Simulation summary

r2SCAN+rVV10 gives GaAl3SeTe5 (Pm) (on the lattice of GaSb3SeTe5) (remark: without LO-TO splitting) an ω_max(Γ) of 410 cm^-1. r2SCAN+rVV10 predicts that Ge₂SSe₃ (P-1) (remark: without LO-TO splitting) has an ω_max(Γ) of 334 cm^-1. PBEsol gives Zn2STe (P3m1) (+2.4% biaxial strain in the (11-20) plane) (remark: without LO-TO splitting) an ω_max(Γ) of 309 cm^-1. PBEsol predicts that MoPt2-type VPt₂ (Immm) ((010) plane strained biaxially by -2.25%) (remark: without LO-TO splitting) has an ω_max(Γ) of 235 cm^-1. PBEsol predicts that RbPSSe₂ (Immm) (remark: without LO-TO splitting) has an ω_max(Γ) of 508 cm^-1. MACE-MPA-0 (machine-learned potential) predicts that MnZn₂CoSe₄ (P-42m) (+1.5% uniaxial deformation along [001]) (remark: doubtful: it relaxed to a cell whose proportions differ from the given one's by over 8%; without LO-TO splitting) has an ω_max(Γ) of 199 cm^-1. r2SCAN gives NbCuNi₆ (Cmmm) (under an applied pressure of 4 GPa) (remark: without LO-TO splitting) an ω_max(Γ) of 287 cm^-1. r2SCAN+D3(BJ) predicts that TiNbSe4 (P2/m) (-1% biaxial strain in the (001) plane) (remark: without LO-TO splitting) has an ω_max(Γ) of 320 cm^-1.